When SrCa<sub>2</sub>Zn<sub>3</sub> (110) (P4/mmm, no. 123) (10.4 Å film) is calculated with r2SCAN, the surface formation energy is 0.68 J m⁻².

When the (10-10) surface of Zr6Ga2Al (P-62m) (19.5 Å film) is calculated with r2SCAN, the surface formation energy is 1.90 J m⁻².

When the (100) surface of ZrWGe (Pnma) (14.0 Å film) is calculated with HSEsol+SOC, the calculated E<sub>g</sub> is 0.00 eV.

We ran r2SCAN on TiPd<sub>7</sub> (100) (I4/mmm, no. 139) (9.7 Å film) and found that its electronic DOS in a window of about ±0.2 eV centered on the Fermi energy is 0.698 states/eV per atom.